{"compound": "Cd6S3Se2Te", "space_group": "Cm, #8", "system": "uniaxial strain ε = -1% along [001]", "method": "GGA-PBEsol", "first-shell Se bond distance (max.) [Å]": 2.653, "mean lateral strain ε_lat [%]": 0.381}